crystal; case; method; remark; log10 of the uptake rate on bare SiGe over that on SiO2 (400 °C)
bare Si0.5Ge0.5(100), with buckled dimers (p(2×2)) versus amorphous SiO2 with 4.1 OH per nm²; initial uptake of SiH4 with no inhibitor, precursor at 10 Pa; transition-state theory on optB88-vdW//r2SCAN+rVV10 (no better than guessing on published processes); "r2SCAN+rVV10 missed its lab check on sticking probabilities; first steps on ideal surfaces, not a film's selectivity; one patch of a glass that a learned potential made; the slab has a lower form; this approach missed its lab check on selectivity"; 7.0